* N3≡Si• dangling bond near the Si₃N₄/GaN polar-face interfaces, 1.0 Å into the amorphous Si3N4 from interface 2, the N face, (000-1), of GaN against Si3N4, total charge 0, reaction: Si• + H2 → Si-H + H: r2SCAN+rVV10 (remark: one path at one site in one model; the products have a lower arrangement; not checked against measurements) reverse barrier 0.14 eV, reaction energy (final less initial state) 0.43 eV
* otherwise clean Si (001)-2×1 surface with +3.0% in-plane lattice strain, reaction PH2* → PH* + H* (decomposition of an adsorbed fragment; the group's H moves to a surface Si atom that is two bonds from its site, and its P atom bonds to a surface Si atom that is two bonds from its site) at the two atoms of one dimer (Si-PH2 and Si-H), 2.51 nm² slab cell: rev-vdW-DF2//r2SCAN+rVV10 (remark: r2SCAN+rVV10 missed its lab check on barriers; a bare dimer is flat rather than buckled in some state; a spin crossing wasn't calculated; a structure isn't fully relaxed; its electronic state is in doubt; on this stretched face a flat dimer may be lower) reverse barrier 1.22 eV